DFT results

| Crystal | Space group | System | Theory | Remark | Result |
|---|---|---|---|---|---|
| methylated amorphous SiO2 (a model of SiOCH), with 2.8 Si-CH3 and 1.4 OH per nm² | - | H2 adsorbed on a full inhibitor layer of pivalic acid (bound by tBuCOOH + OH* → C5H9O2* + H2O; 0.7 per nm²), 1.45 nm² cell, gas at 10 Pa | transition-state theory on rev-vdW-DF2//r2SCAN+rVV10 | r2SCAN+rVV10 missed its lab check on layers' densities and losses; one patch of a glass that a learned potential made; the slab may have a lower form | log10 of the equilibrium fractional coverage of the molecular (non-dissociated) precursor state at 250 °C, ignoring its reactions -6.6 |
| InGaZnO4 | P2/m, #10 | point defect Rh_Ga, Ga and Zn ordered in rows, charge +2, atom: Ga with 5 O at 1.86 to 2.42 Å, 3.2 Å from the defect | r2SCAN meta-GGA | - | Ga Bader charge q (ground state) 1.91 e; change in Ga Bader charge relative to the perfect crystal -0.02 e |